Compound & Symmetry & Case & Method & SOC-included HSE06 gap of the input bands [eV] \\
\hline
LaH3 & P63cm & temperature: 300, bands: hse06, carriers: holes, doping: 19 & r²SCAN's bands fitted to HSE06's (with spin-orbit coupling) & 1.45 \\
GaPN₂ & No. 4 & - & r²SCAN's bands fitted to HSE06's (with spin-orbit coupling) & 2.90 \\
Mg₂GeO₄ & No. 91 & temperature: 300, bands: hse06, carriers: electrons, doping: 19 & r²SCAN's bands fitted to HSE06's (with spin-orbit coupling) & 5.70 \\
zinc-blende CdS & F-43m & - & r²SCAN's bands fitted to HSE06's (with spin-orbit coupling) & 2.08 \\
SrAgP & P63/mmc & - & r²SCAN's bands fitted to HSE06's (with spin-orbit coupling) & 0.90 \\
CuBSeS & No. 9 & temperature: 300, bands: hse06, carriers: holes, doping: 19 & r²SCAN's bands fitted to HSE06's (with spin-orbit coupling) & 2.36 \\
AlSrGeH & No. 156 & temperature: 300, bands: hse06, carriers: holes, doping: 19 & r²SCAN's bands fitted to HSE06's (with spin-orbit coupling) & 1.16 \\
Zn₃Mg₂SeS₄ & No. 119 & - & r²SCAN's bands fitted to HSE06's (with spin-orbit coupling) & 3.40 \\
tetragonal inverse spinel SnMg₂O₄ & - & temperature: 300, bands: hse06, carriers: electrons, doping: 19 & r²SCAN's bands fitted to HSE06's (with spin-orbit coupling) & 4.81 \\
tin selenide SnSe₂ & No. 137 & temperature: 300, bands: hse06, carriers: electrons, doping: 19 & r²SCAN's bands fitted to HSE06's (with spin-orbit coupling) & 1.04 \\
sodium indium sulfide NaInS₂ & No. 166 & temperature: 300, bands: hse06, carriers: holes, doping: 19 & r²SCAN's bands fitted to HSE06's (with spin-orbit coupling) & 2.80 \\
MgBa₃GeN₄ & No. 52 & - & r²SCAN's bands fitted to HSE06's (with spin-orbit coupling) & 2.37 \\